{"compound": "Al2Ga4N5P", "space_group": "Cm", "system": "neutral N vacancy (site 3 of 5), 36-atom supercell", "method": "AM05", "remark": "doubtful", "net spin moment of the cell [μB]": 0.406, "largest spin moment on one atom [μB]": 0.038}
{"compound": "SrCaGa4O8 (strontium calcium gallium oxide)", "space_group": "Imm2", "system": "neutral interstitial F, 28-atom supercell", "method": "r2SCAN+D3(BJ)-ATM", "net spin moment of the cell [μB]": 1, "largest spin moment on one atom [μB]": 0.736}
{"compound": "Sc3AlO6", "space_group": "C2/m", "system": "Zr substituting for Sc (5-fold site), 1 in 12", "method": "r2SCAN+D3(BJ)-ATM", "net spin moment of the cell [μB]": 1, "largest spin moment on one atom [μB]": 0.336}
{"compound": "CdZnS2", "space_group": "Pmm2", "system": "neutral Cd vacancy (site 2 of 2), 24-atom cell", "method": "TASK", "remark": "doubtful: the moment doesn't fit the electron count, so bands are partly filled on this k-mesh", "net spin moment of the cell [μB]": 1.669, "largest spin moment on one atom [μB]": 0.303}